Computed values

* Ti3Ni2Pd2Sb4 (Pm): r²SCAN resistivity–mean free path product along the worst axis 208 ×10⁻¹⁶ Ω m²
* trigonal Cs2Pb2Si2O7 (P-3m1): r²SCAN ΔE_f -2.32 eV atom⁻¹
* Ba2PdAuAl4 (Amm2): r²SCAN wavelength of the reflectance dip 410 nm, reflectivity at the dip wavelength 38 %
* rhombohedral Ba3CaRhO6 (R-3c): r²SCAN magnetization 0.066 T
* trigonal NaBaPuCl6 (P-31c): r2SCAN+U volume per atom 32.3 Å3/atom
* Sr3Sn2O7 (I4/mmm): r²SCAN K/G 1.71, longitudinal speed of sound 6.47 km/s, transverse speed of sound 3.71 km/s, average acoustic velocity 4.12 km/s, Debye temperature (Θ_D) 506 K, κ_L,min 1.3 W/m·K
* hexagonal Sr2Au3Sn6 (P-62m): r²SCAN ΔE_f -0.41 eV atom⁻¹
* TaNb2Ir (P42/mmc): r²SCAN abs(C_Q) for Nb 71.6 MHz, maximum niobium nuclear quadrupole resonance (NQR) frequency 11.9 MHz